Simulation summary

Within r²SCAN+rVV10, octafluorocyclobutane adsorbed on Si0.5Ge0.5(100), with OH on each dimer's Si and H on its Ge, on alternate sides of the row (molecular adsorbate, areal density 0.82 nm⁻²) (remark: one random arrangement of the alloy) is found to have a closest nonbonded contact between adsorbate F and surface Ge of 3.31 Å and a largest change in C-F bond length on adsorption of -0.012 Å.